Simulation summary

tetragonal HfPtAg [P4/nmm, tetragonal] / r2SCAN / permittivity at 633 nm (ε1): 11 / permittivity at 633 nm (ε2): 13
trigonal CaHfIrO₆ [P3̄1c, trigonal] / r2SCAN / electrons per atom (filled shells, Hf 5d): 1.7 / band centre from the valence band top (filled shells, Hf 5d): -3.79 eV / electrons per atom (filled shells, Ir 5d): 6.0 / band centre from the valence band top (filled shells, Ir 5d): -5.04 eV / electrons per atom (filled shells, O 2p): 4.9 / band centre from the valence band top (filled shells, O 2p): -2.87 eV
orthorhombic TiWP₂ [Imm2, orthorhombic] / r2SCAN / states at the Fermi level per eV per atom of its element (Ti 3d): 0.15 / states at the Fermi level per eV per atom of its element (W 5d): 0.13 / states at the Fermi level per eV per atom of its element (P 3p): 0.021
Sr3N2 [Ia-3] / r2SCAN / computed band gap: 0.71 eV